DFT results

Q: What does RPBE give for N atom adsorbed on the clean Ni(100) surface (areal density of adsorbates: 1.04 nm⁻²)?
A: The shortest N-Ni bond length between adsorbate and surface is 1.85 angstrom.